Simulation summary

optB86b-vdW gives Co4CuSn5 (P4/mmm) (remark: doubtful: it includes the strain energy of another functional's geometry) an E_f of 0.15 eV per atom.
PET-OMat-S (machine-learned potential) predicts that Hg3Be4S3Te4 (R3m, #160) has an E_f of -0.27 eV per atom.
SevenNet-l3i5 (machine-learned potential) predicts that LuTi3C3 (Cc, #9) has an E_f of -0.65 eV per atom.
r²SCAN gives LuCuHgAs2 (P3m1) an E_f of -0.56 eV per atom.